We ran HSE06 on r2SCAN geometries on an O atom (bonded to 1 In and 2 Ga; 2.84 Å from the defect) at an O vacancy holding two H (charge 0; as two H on metals; the missing O was bonded to 1 Ga and 3 Zn; nearest metals Zn at 1.7 Å, Zn at 1.9 Å, Zn at 2.5 Å, Ga at 3.1 Å and In at 3.4 Å) in InGaZnO<sub>4</sub> with an amorphous structure (remark: such values missed their lab check; a learned potential made the glass) and found that its ¹⁷O quadrupole coupling constant (C_Q) is 5.95 MHz.